| compound | symmetry | functional | shear modulus [GPa] | Young's modulus [GPa] | Poisson ratio | density [g/cm³] | hydrostatic bulk modulus [GPa] | universal anisotropy index | measured |
|---|---|---|---|---|---|---|---|---|---|
| Zr₁₃Zn₂ | P1̄, No. 2 | r2SCAN meta-GGA | 39.5 | 104 | 0.32 | 6.61 | 96.6 | 0.31 | - |
| Sc₂RhGa₈ | P4/mmm, No. 123 | r2SCAN meta-GGA | 46.9 | 121 | 0.29 | 6.74 | 94.7 | 0.23 | - |
| InCrF6 | C2/m | r2SCAN+U+rVV10 | 30.6 | 78.1 | 0.28 | 4.65 | 40.7 | 11 | - |
| CaSiTeO₆ | P3̄1c, No. 163 | r2SCAN meta-GGA | 71.3 | 181 | 0.27 | 4.55 | 117 | 1.2 | - |
| Y₂IrPd₃In₂ | P3m1, No. 156 | r2SCAN meta-GGA | 37.4 | 101 | 0.35 | 9.52 | 116 | 0.04 | - |
| lithium chromate (Li₂CrO₄) | R3̄, No. 148 | r2SCAN meta-GGA | 17.6 | 47.2 | 0.34 | 2.47 | 50.0 | 0.45 | density = 2.426 g/cm³ (phenacite structure) |
| NaTlO₂ | R3̄m, No. 166 | r2SCAN meta-GGA | 43.7 | 113 | 0.29 | 8.02 | 85.7 | 0.44 | - |
| In₂Ta₃Se₆ | R32, No. 155 | r2SCAN meta-GGA | 24.1 | 56.5 | 0.17 | 7.64 | 17.3 | 4.5 | - |